Relaxed structures from a DFT study of the reaction ZrCl4 → ZrCl3* + Cl* (dissociative adsorption) on bare Ge(100), with buckled dimers (p(2×2))

They can include metastable forms and reference structures, such as a clean host or a free molecule. Learned potentials proposed many of the starting structures, and made any amorphous part.

A slab (Cl4Ge56H16Zr), relaxed in r2SCAN+rVV10 with the first 32 atoms held:
77
Lattice="11.3135 0 0 0 11.3135 0 0 0 27.5" pbc="T T F"
H 3.683 0.842 6.007
H 9.322 0.855 6
H 4.815 1.974 6.007
H 10.459 1.992 6
H 0.855 3.665 6
H 6.498 3.683 6.007
H 1.992 4.802 6
H 7.63 4.815 6.007
H 3.665 6.511 6
H 9.34 6.498 6.007
H 4.802 7.649 6
H 10.472 7.63 6.007
H 0.842 9.34 6.007
H 6.511 9.322 6
H 1.974 10.472 6.007
H 7.649 10.459 6
Ge 2.828 0 6.938
Ge 8.485 0 6.938
Ge 0 2.828 6.938
Ge 5.657 2.828 6.938
Ge 2.828 5.657 6.938
Ge 8.485 5.657 6.938
Ge 0 8.485 6.938
Ge 5.657 8.485 6.938
Ge 1.414 1.414 8.352
Ge 7.071 1.414 8.352
Ge 4.243 4.243 8.352
Ge 9.899 4.243 8.352
Ge 1.414 7.071 8.352
Ge 7.071 7.071 8.352
Ge 4.243 9.899 8.352
Ge 9.899 9.899 8.352
Ge 5.621 5.678 9.748
Ge 8.529 2.782 9.757
Ge 2.795 2.872 9.757
Ge 0.01 5.651 9.762
Ge 2.863 8.446 9.769
Ge 8.443 8.536 9.754
Ge 0.003 11.304 9.768
Ge 5.67 11.306 9.761
Ge 7.066 4.232 11.037
Ge 4.227 1.434 11.085
Ge 9.897 7.126 11.074
Ge 1.434 9.862 11.126
Ge 9.923 1.377 11.251
Ge 1.412 4.266 11.254
Ge 4.248 7.051 11.276
Ge 7.051 9.917 11.261
Ge 8.451 5.68 12.37
Ge 2.842 0.011 12.486
Ge 5.685 2.829 12.458
Ge 0.023 8.449 12.538
Ge 0.032 2.801 12.677
Ge 5.653 8.487 12.72
Ge 8.519 11.273 12.721
Ge 2.814 5.661 12.753
Ge 9.792 4.299 13.837
Ge 7.084 1.498 14.024
Ge 7.261 7.123 14.027
Ge 1.566 1.429 14.068
Ge 4.194 4.05 14.055
Ge 1.417 7.181 14.147
Ge 9.864 9.71 14.109
Ge 4.089 9.857 14.08
Ge 6.283 5.042 14.811
Ge 4.949 0.679 14.896
Ge 0.681 10.612 14.878
Ge 10.63 6.221 15.084
Ge 8.063 3.361 15.314
Ge 3.249 2.384 15.706
Ge 8.893 8.023 15.745
Ge 2.388 8.925 15.709
Cl 10.809 4.934 17.152
Cl 11.286 1.447 17.531
Zr 9.353 2.789 17.721
Cl 7.777 1.029 17.788
Cl 8.832 3.806 19.752

A slab (Cl4Ge56H16Zr), relaxed in r2SCAN+rVV10 with the first 32 atoms held:
77
Lattice="11.3135 0 0 0 11.3135 0 0 0 27.5" pbc="T T F"
H 3.683 0.842 6.007
H 9.322 0.855 6
H 4.815 1.974 6.007
H 10.459 1.992 6
H 0.855 3.665 6
H 6.498 3.683 6.007
H 1.992 4.802 6
H 7.63 4.815 6.007
H 3.665 6.511 6
H 9.34 6.498 6.007
H 4.802 7.649 6
H 10.472 7.63 6.007
H 0.842 9.34 6.007
H 6.511 9.322 6
H 1.974 10.472 6.007
H 7.649 10.459 6
Ge 2.828 0 6.938
Ge 8.485 0 6.938
Ge 0 2.828 6.938
Ge 5.657 2.828 6.938
Ge 2.828 5.657 6.938
Ge 8.485 5.657 6.938
Ge 0 8.485 6.938
Ge 5.657 8.485 6.938
Ge 1.414 1.414 8.352
Ge 7.071 1.414 8.352
Ge 4.243 4.243 8.352
Ge 9.899 4.243 8.352
Ge 1.414 7.071 8.352
Ge 7.071 7.071 8.352
Ge 4.243 9.899 8.352
Ge 9.899 9.899 8.352
Ge 11.307 0.009 9.756
Ge 8.527 2.787 9.753
Ge 2.784 2.874 9.766
Ge 0.013 5.644 9.763
Ge 5.646 5.664 9.755
Ge 2.87 8.443 9.753
Ge 8.449 8.521 9.763
Ge 5.66 11.311 9.765
Ge 4.216 1.44 11.1
Ge 7.084 4.215 11.072
Ge 9.883 7.083 11.091
Ge 1.439 9.881 11.076
Ge 9.927 1.403 11.248
Ge 4.254 7.045 11.249
Ge 1.397 4.264 11.276
Ge 7.051 9.917 11.252
Ge 8.499 5.613 12.45
Ge 5.667 2.828 12.485
Ge 0.041 8.461 12.455
Ge 2.829 11.301 12.484
Ge 8.471 0.027 12.692
Ge 11.311 2.821 12.728
Ge 2.841 5.661 12.733
Ge 5.632 8.496 12.695
Ge 9.729 4.194 14.05
Ge 7.154 7.039 13.975
Ge 9.952 9.841 13.972
Ge 1.583 1.461 14.074
Ge 7.113 1.567 14.079
Ge 4.218 4.09 14.079
Ge 1.468 7.241 14.061
Ge 4.097 9.864 14.081
Ge 4.974 0.691 14.859
Ge 6.362 4.917 14.893
Ge 0.765 10.628 14.881
Ge 10.743 6.226 14.986
Ge 9.019 7.983 15.257
Ge 3.28 2.392 15.696
Ge 8.086 3.242 15.715
Ge 2.421 8.897 15.713
Cl 10.807 6.091 17.361
Cl 7.002 9.285 17.742
Zr 8.726 7.691 17.972
Cl 7.468 5.792 18.543
Cl 10.134 8.767 19.497

A slab (Cl4Ge56H16Zr), relaxed in r2SCAN+rVV10 with the first 32 atoms held:
77
Lattice="11.3135 0 0 0 11.3135 0 0 0 27.5" pbc="T T F"
H 3.683 0.842 6.007
H 9.322 0.855 6
H 4.815 1.974 6.007
H 10.459 1.992 6
H 0.855 3.665 6
H 6.498 3.683 6.007
H 1.992 4.802 6
H 7.63 4.815 6.007
H 3.665 6.511 6
H 9.34 6.498 6.007
H 4.802 7.649 6
H 10.472 7.63 6.007
H 0.842 9.34 6.007
H 6.511 9.322 6
H 1.974 10.472 6.007
H 7.649 10.459 6
Ge 2.828 0 6.938
Ge 8.485 0 6.938
Ge 0 2.828 6.938
Ge 5.657 2.828 6.938
Ge 2.828 5.657 6.938
Ge 8.485 5.657 6.938
Ge 0 8.485 6.938
Ge 5.657 8.485 6.938
Ge 1.414 1.414 8.352
Ge 7.071 1.414 8.352
Ge 4.243 4.243 8.352
Ge 9.899 4.243 8.352
Ge 1.414 7.071 8.352
Ge 7.071 7.071 8.352
Ge 4.243 9.899 8.352
Ge 9.899 9.899 8.352
Ge 11.3 0.012 9.758
Ge 8.527 2.797 9.761
Ge 2.787 2.868 9.765
Ge 0.015 5.627 9.753
Ge 5.651 5.667 9.763
Ge 2.881 8.441 9.755
Ge 8.441 8.528 9.757
Ge 5.652 11.312 9.764
Ge 4.203 1.429 11.108
Ge 7.087 4.223 11.097
Ge 9.873 7.062 11.051
Ge 1.445 9.882 11.063
Ge 9.925 1.415 11.257
Ge 1.397 4.254 11.272
Ge 4.27 7.051 11.264
Ge 7.042 9.923 11.251
Ge 0.014 8.442 12.389
Ge 2.781 0.013 12.494
Ge 5.66 2.822 12.485
Ge 8.472 5.682 12.485
Ge 8.469 0.028 12.682
Ge 0.006 2.825 12.749
Ge 2.838 5.653 12.718
Ge 5.636 8.517 12.724
Ge 9.941 9.776 13.869
Ge 1.482 7.256 14.035
Ge 1.55 1.432 14.118
Ge 7.101 1.563 14.076
Ge 4.214 4.089 14.072
Ge 9.735 4.221 14.066
Ge 7.178 7.116 14.076
Ge 4.057 9.889 14.051
Ge 10.699 6.326 14.834
Ge 4.959 0.691 14.861
Ge 6.35 4.958 14.883
Ge 0.624 10.621 15.001
Ge 9.023 8.099 15.43
Ge 3.274 2.394 15.704
Ge 8.054 3.264 15.696
Ge 2.41 8.911 15.708
Cl 6.43 9.797 16.933
Cl 10.705 10.793 17.243
Zr 8.594 9.622 17.891
Cl 8.829 7.702 19.175
Cl 8.289 0.026 19.474

A slab (Cl4Ge56H16Zr), relaxed in r2SCAN+rVV10 with the first 32 atoms held:
77
Lattice="11.3135 0 0 0 11.3135 0 0 0 27.5" pbc="T T F"
H 3.683 0.842 6.007
H 9.322 0.855 6
H 4.815 1.974 6.007
H 10.459 1.992 6
H 0.855 3.665 6
H 6.498 3.683 6.007
H 1.992 4.802 6
H 7.63 4.815 6.007
H 3.665 6.511 6
H 9.34 6.498 6.007
H 4.802 7.648 6
H 10.472 7.63 6.007
H 0.842 9.34 6.007
H 6.511 9.322 6
H 1.974 10.472 6.007
H 7.648 10.459 6
Ge 2.828 0 6.938
Ge 8.485 0 6.938
Ge 0 2.828 6.938
Ge 5.657 2.828 6.938
Ge 2.828 5.657 6.938
Ge 8.485 5.657 6.938
Ge 0 8.485 6.938
Ge 5.657 8.485 6.938
Ge 1.414 1.414 8.352
Ge 7.071 1.414 8.352
Ge 4.243 4.243 8.352
Ge 9.899 4.243 8.352
Ge 1.414 7.071 8.352
Ge 7.071 7.071 8.352
Ge 4.243 9.899 8.352
Ge 9.899 9.899 8.352
Ge 11.286 0.026 9.742
Ge 8.524 2.789 9.769
Ge 2.788 2.869 9.755
Ge 0.011 5.646 9.764
Ge 5.66 5.654 9.766
Ge 2.876 8.437 9.756
Ge 8.445 8.526 9.756
Ge 5.668 11.302 9.764
Ge 1.417 9.895 11.03
Ge 4.234 1.451 11.082
Ge 7.097 4.215 11.118
Ge 9.862 7.079 11.083
Ge 9.918 1.396 11.27
Ge 1.394 4.247 11.26
Ge 4.273 7.041 11.258
Ge 7.066 9.92 11.261
Ge 0 8.51 12.411
Ge 2.804 11.312 12.408
Ge 5.636 2.834 12.51
Ge 8.477 5.676 12.508
Ge 8.484 0.011 12.738
Ge 11.304 2.83 12.738
Ge 2.849 5.623 12.703
Ge 5.69 8.465 12.703
Ge 1.391 7.174 13.933
Ge 4.14 9.927 13.931
Ge 1.602 1.449 14.05
Ge 7.118 1.585 14.099
Ge 4.22 4.088 14.088
Ge 9.731 4.199 14.096
Ge 7.224 7.092 14.086
Ge 9.862 9.712 14.053
Ge 4.976 0.712 14.856
Ge 10.605 6.341 14.855
Ge 0.647 10.665 14.871
Ge 6.265 5.047 15.077
Ge 2.404 8.913 15.365
Ge 3.269 2.389 15.704
Ge 8.042 3.276 15.747
Ge 8.921 8.043 15.705
Cl 2.154 5.826 16.982
Cl 5.49 9.164 16.979
Cl 5.557 5.762 17.363
Zr 3.773 7.544 17.438
Cl 3.105 8.216 19.547

A slab (Cl4Ge56H16Zr), relaxed in r2SCAN+rVV10 with the first 32 atoms held:
77
Lattice="11.3135 0 0 0 11.3135 0 0 0 27.5" pbc="T T F"
H 3.683 0.842 6.007
H 9.322 0.855 6
H 4.815 1.974 6.007
H 10.459 1.992 6
H 0.855 3.665 6
H 6.498 3.683 6.007
H 1.992 4.802 6
H 7.63 4.815 6.007
H 3.665 6.511 6
H 9.34 6.498 6.007
H 4.802 7.649 6
H 10.472 7.63 6.007
H 0.842 9.34 6.007
H 6.511 9.322 6
H 1.974 10.472 6.007
H 7.649 10.459 6
Ge 2.828 0 6.938
Ge 8.485 0 6.938
Ge 0 2.828 6.938
Ge 5.657 2.828 6.938
Ge 2.828 5.657 6.938
Ge 8.485 5.657 6.938
Ge 0 8.485 6.938
Ge 5.657 8.485 6.938
Ge 1.414 1.414 8.352
Ge 7.071 1.414 8.352
Ge 4.243 4.243 8.352
Ge 9.899 4.243 8.352
Ge 1.414 7.071 8.352
Ge 7.071 7.071 8.352
Ge 4.243 9.899 8.352
Ge 9.899 9.899 8.352
Ge 0.001 0.011 9.76
Ge 8.526 2.792 9.757
Ge 2.786 2.867 9.756
Ge 0 5.654 9.76
Ge 5.642 5.673 9.758
Ge 2.871 8.45 9.767
Ge 8.444 8.519 9.758
Ge 5.668 11.29 9.761
Ge 4.226 1.429 11.073
Ge 7.106 4.248 11.073
Ge 9.876 7.097 11.096
Ge 1.449 9.901 11.1
Ge 1.396 4.27 11.246
Ge 9.921 1.394 11.251
Ge 4.255 7.052 11.268
Ge 7.036 9.884 11.264
Ge 5.662 2.837 12.408
Ge 2.837 0.035 12.512
Ge 8.452 5.698 12.485
Ge 0.004 8.506 12.462
Ge 0.002 2.837 12.704
Ge 2.811 5.654 12.713
Ge 8.508 11.271 12.678
Ge 5.663 8.445 12.759
Ge 7.027 1.459 13.947
Ge 4.31 4.142 13.96
Ge 9.817 4.299 14.016
Ge 1.424 7.238 14.032
Ge 1.517 1.453 14.097
Ge 7.187 7.019 14.121
Ge 9.85 9.729 14.074
Ge 4.052 9.798 14.086
Ge 4.932 0.613 14.821
Ge 10.612 6.42 14.899
Ge 0.668 10.604 14.869
Ge 7.852 3.4 15.208
Ge 6.094 5.186 15.395
Ge 3.339 2.378 15.52
Ge 8.864 8.063 15.723
Ge 2.343 8.894 15.701
Cl 1.677 5.028 16.796
Cl 8.504 2.708 17.177
Zr 4.049 4.74 17.167
Cl 4.365 6.899 18.047
Cl 4.811 3.356 18.868

A slab (Cl4Ge56H16Zr), relaxed in r2SCAN+rVV10 with the first 32 atoms held:
77
Lattice="11.3135 0 0 0 11.3135 0 0 0 27.5" pbc="T T F"
H 3.683 0.842 6.007
H 9.322 0.855 6
H 4.815 1.974 6.007
H 10.459 1.992 6
H 0.855 3.665 6
H 6.498 3.683 6.007
H 1.992 4.802 6
H 7.63 4.815 6.007
H 3.665 6.511 6
H 9.34 6.498 6.007
H 4.802 7.649 6
H 10.472 7.63 6.007
H 0.842 9.34 6.007
H 6.511 9.322 6
H 1.974 10.472 6.007
H 7.649 10.459 6
Ge 2.828 0 6.938
Ge 8.485 0 6.938
Ge 0 2.828 6.938
Ge 5.657 2.828 6.938
Ge 2.828 5.657 6.938
Ge 8.485 5.657 6.938
Ge 0 8.485 6.938
Ge 5.657 8.485 6.938
Ge 1.414 1.414 8.352
Ge 7.071 1.414 8.352
Ge 4.243 4.243 8.352
Ge 9.899 4.243 8.352
Ge 1.414 7.071 8.352
Ge 7.071 7.071 8.352
Ge 4.243 9.899 8.352
Ge 9.899 9.899 8.352
Ge 5.659 0 9.766
Ge 11.301 0.013 9.754
Ge 8.524 2.788 9.759
Ge 2.785 2.874 9.764
Ge 0.017 5.642 9.758
Ge 5.643 5.667 9.755
Ge 2.867 8.446 9.759
Ge 8.45 8.522 9.759
Ge 4.219 1.448 11.1
Ge 7.083 4.226 11.076
Ge 9.893 7.086 11.077
Ge 1.429 9.887 11.075
Ge 7.054 9.916 11.25
Ge 9.924 1.399 11.258
Ge 1.396 4.261 11.275
Ge 4.253 7.044 11.256
Ge 8.518 5.622 12.435
Ge 5.667 2.839 12.49
Ge 0.039 8.458 12.451
Ge 2.823 11.308 12.471
Ge 8.47 0.014 12.705
Ge 11.306 2.826 12.733
Ge 2.83 5.661 12.738
Ge 5.643 8.495 12.695
Ge 9.725 4.219 14.042
Ge 7.173 7.024 13.964
Ge 9.955 9.816 13.991
Ge 1.575 1.453 14.075
Ge 7.107 1.569 14.073
Ge 4.201 4.085 14.089
Ge 1.437 7.236 14.055
Ge 4.088 9.87 14.05
Ge 4.971 0.685 14.853
Ge 6.354 4.905 14.889
Ge 0.774 10.612 14.881
Ge 10.831 6.129 15.137
Ge 9.074 7.926 15.304
Ge 3.272 2.379 15.706
Ge 8.088 3.241 15.702
Ge 2.43 8.887 15.69
Cl 11.299 5.623 17.228
Cl 6.387 10.174 17.219
Zr 7.688 8.254 17.563
Cl 6.467 6.271 17.887
Cl 9.26 8.615 19.217

A slab (Cl4Ge56H16Zr), relaxed in r2SCAN+rVV10 with the first 32 atoms held:
77
Lattice="11.3135 0 0 0 11.3135 0 0 0 27.5" pbc="T T F"
H 3.683 0.842 6.007
H 9.322 0.855 6
H 4.815 1.974 6.007
H 10.459 1.992 6
H 0.855 3.665 6
H 6.498 3.683 6.007
H 1.992 4.802 6
H 7.63 4.815 6.007
H 3.665 6.511 6
H 9.34 6.498 6.007
H 4.802 7.649 6
H 10.472 7.63 6.007
H 0.842 9.34 6.007
H 6.511 9.322 6
H 1.974 10.472 6.007
H 7.649 10.459 6
Ge 2.828 0 6.938
Ge 8.485 0 6.938
Ge 0 2.828 6.938
Ge 5.657 2.828 6.938
Ge 2.828 5.657 6.938
Ge 8.485 5.657 6.938
Ge 0 8.485 6.938
Ge 5.657 8.485 6.938
Ge 1.414 1.414 8.352
Ge 7.071 1.414 8.352
Ge 4.243 4.243 8.352
Ge 9.899 4.243 8.352
Ge 1.414 7.071 8.352
Ge 7.071 7.071 8.352
Ge 4.243 9.899 8.352
Ge 9.899 9.899 8.352
Ge 8.526 2.787 9.756
Ge 2.798 2.871 9.756
Ge 0.013 5.648 9.76
Ge 5.622 5.677 9.754
Ge 2.866 8.444 9.769
Ge 8.444 8.535 9.752
Ge 0.003 11.305 9.769
Ge 5.667 11.306 9.761
Ge 7.064 4.226 11.048
Ge 4.219 1.429 11.089
Ge 9.891 7.113 11.066
Ge 1.431 9.856 11.124
Ge 9.924 1.389 11.246
Ge 1.422 4.27 11.251
Ge 4.244 7.052 11.281
Ge 7.049 9.916 11.256
Ge 8.453 5.676 12.379
Ge 2.832 0.005 12.494
Ge 5.67 2.825 12.467
Ge 0.022 8.432 12.522
Ge 0.043 2.808 12.67
Ge 5.654 8.487 12.72
Ge 8.521 11.281 12.703
Ge 2.814 5.66 12.768
Ge 9.822 4.312 13.84
Ge 7.073 1.479 14.023
Ge 7.259 7.128 14.027
Ge 1.567 1.45 14.085
Ge 4.21 4.061 14.072
Ge 9.875 9.721 14.071
Ge 4.093 9.86 14.081
Ge 1.405 7.182 14.16
Ge 6.322 5.03 14.818
Ge 0.696 10.609 14.837
Ge 4.939 0.683 14.921
Ge 10.593 6.26 15.106
Ge 8.123 3.315 15.275
Ge 3.254 2.405 15.725
Ge 8.872 8.076 15.715
Ge 2.38 8.934 15.696
Cl 10.602 5.069 17.227
Zr 8.339 3.898 17.966
Cl 6.453 2.471 18.081
Cl 7.268 5.959 18.299
Cl 9.653 2.877 19.614

A slab (Cl4Ge56H16Zr), relaxed in r2SCAN+rVV10 with the first 32 atoms held:
77
Lattice="11.3135 0 0 0 11.3135 0 0 0 27.5" pbc="T T F"
H 3.683 0.842 6.007
H 9.322 0.855 6
H 4.815 1.974 6.007
H 10.459 1.992 6
H 0.855 3.665 6
H 6.498 3.683 6.007
H 1.992 4.802 6
H 7.63 4.815 6.007
H 3.665 6.511 6
H 9.34 6.498 6.007
H 4.802 7.648 6
H 10.472 7.63 6.007
H 0.842 9.34 6.007
H 6.511 9.322 6
H 1.974 10.472 6.007
H 7.648 10.459 6
Ge 2.828 0 6.938
Ge 8.485 0 6.938
Ge 0 2.828 6.938
Ge 5.657 2.828 6.938
Ge 2.828 5.657 6.938
Ge 8.485 5.657 6.938
Ge 0 8.485 6.938
Ge 5.657 8.485 6.938
Ge 1.414 1.414 8.352
Ge 7.071 1.414 8.352
Ge 4.243 4.243 8.352
Ge 9.899 4.243 8.352
Ge 1.414 7.071 8.352
Ge 7.071 7.071 8.352
Ge 4.243 9.899 8.352
Ge 9.899 9.899 8.352
Ge 8.512 2.799 9.743
Ge 0 0 9.764
Ge 2.803 2.856 9.76
Ge 0.007 5.654 9.764
Ge 5.633 5.689 9.757
Ge 2.868 8.45 9.761
Ge 8.445 8.522 9.761
Ge 5.673 11.284 9.761
Ge 4.245 1.418 11.082
Ge 7.088 4.251 11.053
Ge 9.88 7.102 11.099
Ge 1.449 9.882 11.109
Ge 9.889 1.387 11.223
Ge 1.424 4.277 11.242
Ge 4.255 7.078 11.277
Ge 7.034 9.876 11.278
Ge 5.692 2.83 12.407
Ge 8.436 5.7 12.455
Ge 0.012 8.483 12.504
Ge 2.875 11.293 12.492
Ge 11.289 2.841 12.628
Ge 2.839 5.669 12.729
Ge 8.495 11.275 12.691
Ge 5.644 8.469 12.804
Ge 1.428 1.37 13.948
Ge 7.027 1.477 13.947
Ge 4.346 4.142 13.94
Ge 9.835 4.32 13.95
Ge 7.192 7.014 14.119
Ge 1.474 7.228 14.105
Ge 9.827 9.718 14.09
Ge 4.074 9.878 14.149
Ge 10.627 6.422 14.884
Ge 0.649 10.561 14.889
Ge 4.992 0.691 15.057
Ge 7.929 3.395 15.178
Ge 3.174 2.384 15.286
Ge 6.131 5.168 15.424
Ge 8.867 8.034 15.716
Ge 2.377 8.918 15.744
Cl 8.741 2.835 17.137
Zr 4.57 3.799 17.149
Cl 2.802 5.352 17.185
Cl 5.532 1.256 17.307
Cl 5.203 3.877 19.401
